First-principles data

Formula	Symmetry	Method	Bulk modulus K [GPa]
tetragonal Al2SbP	I-42d	r²SCAN+rVV10	73